In5GaTeSe5 in Cm, sheet, 1 layer | HISS (remark: doubtful) | electron affinity: 4.02 eV
silver indium diselenide (100) surface in Pna2$_{1}$, 7.3 Å thick layer | rMS-RPBEl (remark: doubtful: it includes the strain energy of another functional's geometry) | surface energy: 0.16 J/m2
K$_{2}$PbSeTe (010) surface in P2$_{1}$/m, 9.0 Å thick layer | HSE06 hybrid DFT | computed band gap: 2.39 eV
Pd8CdAu7Bi2 in Cm | MACE-MPA-0 (machine-learned potential) | bulk modulus: 121 GPa
CoPt$_{2}$Cu$_{2}$ (10-11) surface in R-3m, 6.9 Å thick layer | DFT (PBEsol) | density of states within about 0.2 eV of the Fermi level: 0.882 states/eV per atom | spin polarisation near the Fermi level: -44.02 % | largest spin moment on one atom: 1.996 μB
Cu$_{2}$Ni$_{3}$Sn$_{2}$ (010) surface in Cm, 9.7 Å thick layer | MACE-MPA-0 (machine-learned potential) | surface energy: 1.04 J/m2
SnTiO$_{3}$ in P2$_{1}$/m | r²SCAN+rVV10 | computed smallest direct gap: 2.406 eV
SnGe$_{3}$ (100) surface in P2/m, H-terminated 6.8 Å slab | r2SCAN meta-GGA (remark: doubtful: a label or description may not fit the structure that was computed) | electron affinity: 4.25 eV
MnSe$_{2}$O$_{5}$ in C2/c, neutral Mn vacancy (V$_\text{Mn}$), 32-atom supercell, elemental reference states | r²SCAN+rVV10 | formation energy: 4.21 eV
Nb$_{2}$Pt (101) surface in I4/mcm, 8.0 Å thick layer | HISS | computed band gap: 0.00 eV; vs lab value: bulk Nb2Pt (P42/mnm): band gap 0 eV (a metal, no gap)
zirconium(IV) nitride (11-20) surface in R-3m, 3.4 Å thick layer | HSE06 hybrid DFT | electron affinity: 2.57 eV
CuHg$_{2}$InSe$_{4}$ in Cm, neutral Cu vacancy (V$_\text{Cu}$), 32-atom supercell, elemental reference states | DFT (PBEsol) | formation energy: 0.59 eV